We ran r²SCAN on Au$_{6}$ScY$_{2}$ [C2/m] and found that its absorption of a small sphere in water (400 to 700 nm) is 19 μm²/μm³ and its absorption of a small sphere in water (700 to 1350 nm) is 7.0 μm²/μm³.

When cubic Ga12FeTb4 [Im-3m, #229] is calculated with r²SCAN, the absorption of a small sphere in water (400 to 700 nm) is 11 μm²/μm³ and the absorption of a small sphere in water (700 to 1350 nm) is 3.8 μm²/μm³.